The reaction Si-C + H2S → Si-SH + H-C of one molecule with one Si-C bond in a-SiCN:H with 39 at.% H (modeled as Si₃₆N₂₂C₂₈H₅₄) (product state for one representative 1.84 Å Si–C bond, attacked Si initially coordinated by 2 N and 2 C, leaving C by 2 H and 2 Si at 106°, 113° and 114° to that bond) was studied in r2SCAN+rVV10 (remark: the glass is a bond-switching model), where its r(Si_attacked–C_leaving) equals 3.20 Å, its interatomic distance from the attacked Si center to the S of the reacting molecule equals 2.17 Å, its separation of the migrating hydrogen from the molecule-derived sulfur equals 2.50 Å and its distance d(C–H) between the leaving and transferred atoms equals 1.07 Å.
The reaction Si-C + H2O → Si-OH + H-C of one molecule with one Si-C bond in hydrogenated amorphous silicon carbide (SiC:H) with 42% H (modelled as Si40C44H60) (at one 1.9 Å bond picked for a low transition state, with the attacked Si bonded to 4 C, and the leaving C to 4 Si at angles of 86°, 121° and 122° to the bond, with the molecule beside it, before it reacts) was studied in r2SCAN+rVV10 (remark: the glass is a bond-switching model), where its r(Si_attacked–C_leaving) equals 1.91 Å, its interatomic distance from the attacked Si center to the O of the reacting molecule equals 3.26 Å, its separation of the migrating hydrogen from the molecule-derived oxygen equals 0.97 Å and its distance d(C–H) between the leaving and transferred atoms equals 2.09 Å.